Calculated properties

β-Si3N4, point defect Se_{N}, N sublattice position coordinated by 3 Si atoms, mean separation 1.73 Å, total spin magnetization 1 μB (charge state 0), 0 μB (charge state -1) / HSE06 hybrid DFT (remark: one charge is never the lowest (negative U); such values missed their lab check) / emission bandwidth at 0 K for electron capture by a center of charge 0: 0.64 eV / emission FWHM at 0 K for hole capture in charge state -1: 0.61 eV
exit-channel complex of the gas-phase PtCl2(CO)2 + BH3 → PtHCl(CO)2 + BH2Cl ligand exchange, in the singlet electronic state / PBE0-D3(BJ)//ωB97X-D3(BJ) (remark: not checked against measurements) / enthalpy change from the free reactants at 298 K: -113.6 kJ/mol
elementary step CH2CH(ad) → CH2(ad) + CH(ad) on ε-TaN(10-11) terminated by N atoms / harmonic transition-state theory on optB88-vdW//rev-vdW-DF2 (remark: the same calculation in rev-vdW-DF2 missed its lab check on barriers) / log₁₀ of the forward rate constant k_f (s⁻¹) at 200 °C: 2.9 / log₁₀ of the forward rate constant k_f (s⁻¹) at 300 °C: 4.8 / log₁₀ of the forward rate constant k_f (s⁻¹) at 400 °C: 6.1 / log10(k_rev/s⁻¹) at 300 °C, per site at unit coverages: -2.0
Al3Sc, open step along [11-2] on the (111) surface, L12 structure, unreconstructed, one layer high, from the vicinal (132) surface with terraces 5.8 Å wide, second lowest-energy edge termination in PBEsol at midway chemical potentials, whose least coordinated atom is Al with 6 neighbours, with 0.33 fewer Sc atoms per period than the crystal and its terraces would have, mean over the Al atoms with 9 neighbours within 3.46 Å / DFT (PBEsol) / z − z_bulk (z along the outward normal of the vicinal surface): 0.13 Å / average relative bond-length change Δd/d_bulk: 0.6 %
Ir (Fm-3m), Os on Ir's site at the intrinsic stacking fault on (111) / RPBE on r²SCAN geometries (remark: not checked against measurements) / segregation energy at the site closest to the fault plane (negative = bound): -0.072 eV
N on O's site in amorphous InGaZnO4 of low density (5.24 g/cm³), at an O site originally bonded to Zn at 1.86 Å, Zn at 1.89 Å, In at 2.05 Å / HSE06 hybrid DFT (remark: a learned potential made the glass; not checked against measurements, and a related check on crystals missed; one site in one model) / ε(+/−) − E_v: 1.59 eV
BPSG (Si28B6P4O75 model, Si:B:P = 14:3:2), one NH3 molecule, at the transition state in one cell's bottleneck window, ringed by 9 silicon, 1 phosphorus and 10 oxygen atoms, centered 2.12 Å from the nearest atom of the unperturbed matrix, closest approach 1.93 Å between hydrogen and oxygen / r²SCAN+rVV10 (remark: the glass is a bond-switching model; a lower path may be missing) / net Bader charge on the molecule: 0.01 e / internuclear distance of the longest bond in the molecule: 1.017 Å / greatest distance moved by any atom of the glass: 0.66 Å / glass deformation energy E_def: 0.55 eV
an extra La atom in amorphous Al2O3, charge +3, Fermi level at mid-gap, mean over cells' lowest sites / r2SCAN meta-GGA (remark: not checked against measurements; a learned potential made the glass; the glass settled further in some cells) / incorporation energy with respect to bulk La: -2.90 eV / dissolution energy with respect to a free La atom: -6.83 eV
2H-AlN, point defect V_{Al}, charge 0, spin 3/2, about C3v symmetry, nucleus: Al with 4 N at 1.89 to 1.91 Å, 5.94 Å from the atom with the most spin / HSE06 hybrid DFT (remark: the isotropic part lacks core polarization) / smallest-magnitude principal value of the ²⁷Al hyperfine tensor: 0.86 MHz / intermediate-magnitude principal value of the ²⁷Al hyperfine tensor: 0.86 MHz / principal ²⁷Al hyperfine coupling of largest magnitude: 1.26 MHz
reaction Mo(N(CH3)2)* → Mo(CH3NCH2)* + H* on Mo(321) / RPBE//rev-vdW-DF2 / E_TS − E_IS, with the adsorbed reactant as initial state: 0.55 eV
an isolated pair of neutral Pd and Bi atoms, lowest electronic state found, head-on collision, by centre-of-mass energy / scalar-relativistic PBE0 (remark: not checked against measurements; lacks spin-orbit coupling, which matters here) / classical turning point at 1 eV: 2.044 Å / classical turning point at 3 eV: 1.939 Å / classical turning point at 10 eV: 1.758 Å / classical turning point at 30 eV: 1.540 Å / classical turning point at 100 eV: 1.274 Å
reaction Mo((CH3)3CN)* → Mo* + (CH3)3CN* on Mo/Si-terminated tetragonal MoSi2(110) / optB88-vdW//rev-vdW-DF2 (remark: this method puts whole depositions too far uphill) / reaction energy for separately adsorbed reactants and products: -0.21 eV
oxygen vacancy (V_O) close to the interface between amorphous Al2O3 and amorphous InGaZn4O7, in the amorphous InGaZn4O7, 1.0 Å away from interface 1 / TASK (remark: one site in one model; shallow levels aren't counted; a lower structure may be missing) / thermodynamically stable charge state with E_F at the valence band maximum of amorphous InGaZn4O7: 2 e / q at E_F = E_CBM of amorphous InGaZn4O7: 0.00 e
HfCl4 on the SrO-terminated, hydroxylated tetragonal SrTiO3(001) surface (3.3 nm⁻² OH bridging two Sr atoms, 3.3 nm⁻² lattice OH), undissociated, 0.83 molecules/nm² / ωB97M-V//r²SCAN+rVV10 (remark: not checked against measurements; the real surface's reconstruction is left out; the surface is metastable, as it has a lower form; a bond of the surface opens) / E_slab+ads − E_slab − E_ads,free: -4.37 eV
monoclinic ZrO2 (P21/c), interstitial N, charge +1, atom: N with 2 O at 1.46 to 1.51 Å and 2 Zr at 2.16 to 2.47 Å, part of the defect / PBEsol ΔSCF on r²SCAN geometries (remark: such values missed their lab check) / N 1s binding energy minus that of nitrogen substituting for oxygen in charge state -1: 5.14 eV
amorphous InZnO_x (In/Zn = 1/2), H atom (neighbours Zn at 1.72 Å (which has 3 O), Zn at 1.98 Å (4 O), In at 2.06 Å (4 O); nearest O at 2.67 and 2.74 Å) at an O vacancy holding one H (charge -1; as H on metal; the missing O was bonded to 1 In and 2 Zn; nearest metals Zn at 1.8 Å, Zn at 2.0 Å, In at 2.2 Å, In at 3.2 Å and Zn at 3.3 Å) / HSE06 on r²SCAN geometries (remark: such values missed their lab check, which had only other elements; a learned potential made the glass; it may ionize in a larger cell; metals trap two of the electrons, and in HSE06 such forms are almost never as stable as charge +1; the sign means little, as η is near 1) / ²H C_Q: -0.039 MHz / EFG tensor asymmetry: 0.98
AlF2I(a) → AlF2(a) + I(a) on the Al-terminated (110) face of Al3Ti / harmonic transition-state theory on optB88-vdW//rev-vdW-DF2 (remark: the same calculation in rev-vdW-DF2 missed its lab check on barriers) / log₁₀ of the forward rate constant k_f (s⁻¹) at 200 °C: 9.9 / log₁₀ of the forward rate constant k_f (s⁻¹) at 300 °C: 10.4 / log₁₀ of the forward rate constant k_f (s⁻¹) at 400 °C: 10.8 / log10(k_rev/s⁻¹) at 300 °C, per site at unit coverages: 11.9 / log10 of the reaction probability per incident gas molecule at 300 °C: 0.0
hydrogenated amorphous silicon carbide (SiC:H) with 42% H (modelled as Si40C44H60), reaction Si-Si + HF → Si-F + H-Si of one molecule with one Si-Si bond, at one 2.4 Å bond picked as typical, with the attacked Si bonded to 1 H, 1 C and 2 Si, and the leaving Si to 3 C and 1 Si at angles of 89°, 111° and 119° to the bond, with the molecule beside it, before it reacts / r²SCAN+rVV10 (remark: the glass is a bond-switching model) / Bader atomic charge Q of the attacked silicon centre: 1.06 e / partial charge (Bader) on the leaving Si: 2.19 e / AIM charge on the fluorine atom from the reactant molecule: -0.78 e / QTAIM charge of the transferred H atom: 0.71 e
adsorbed Al(N(CH3)2)Br2 on γ-TiAl(110) with Al termination / detailed balance with unit sticking on r²SCAN+rVV10//rev-vdW-DF2 (remark: the same calculation in rev-vdW-DF2 missed its lab check on binding energies; the slab's lower magnetic state isn't used) / log10(k_des/s⁻¹) at 200 °C: -9.3 / log10(k_des/s⁻¹) at 300 °C: -4.5 / log10(k_des/s⁻¹) at 400 °C: -1.2
polar Pca2₁ HfO2 containing Mg on 6.25% of cation sites together with compensating O-site vacancies on 3.12% of O sites, (111) thin film under 0% epitaxial strain, equal biaxial, one Hf30Mg2O62 SQS supercell, single-domain, Cartesian 1 along the longest lattice vector of the polar cell, 3 along +P with fluorite as the zero of polarization / r²SCAN+rVV10 (remark: not checked against measurements) / stiffness matrix element C44: 82 GPa / stiffness matrix element C55: 84 GPa / stiffness matrix element C66: 112 GPa
L10 PtZn, at the r2SCAN equilibrium geometry / HSE06 hybrid DFT / a-axis ρ₀λ figure of merit in the constant-mean-free-path approximation: 13.4 ×10⁻¹⁶ Ω m² / resistivity–mean free path product for transport along c, constant-λ approximation: 7.83 ×10⁻¹⁶ Ω m² / resistivity × mean free path (constant MFP, based on direction-averaged conductivity): 10.8 ×10⁻¹⁶ Ω m²
the gas-phase dissociation SbO2Br → SbO2 + Br / PBE0-D3(BJ)//ωB97X-D3(BJ) (remark: not checked against measurements) / BDE at 0 K: 2.02 eV
L12 ScRh3 / LAK (remark: not checked against measurements) / ρ₀λ product (constant mean free path approximation): 7.68 ×10⁻¹⁶ Ω m²
cubic CoSi2 (Fm-3m), freestanding nanowire (growth direction [100], diameter 1.2 nm), 48 atoms per unit cell, composition Co16Si32 / RPBE on rescaled r²SCAN geometries (remark: this method missed its lab check on elements' work functions) / electron work function: 4.44 eV